Calculated properties

- GeSe, neutral selenium vacancy in a sheet, 36-atom supercell: r²SCAN ionization energy 4.30 eV
- CdI2-type PtO2, free-standing 2D crystal, 2-layer: rev-vdW-DF2 ionization energy 7.20 eV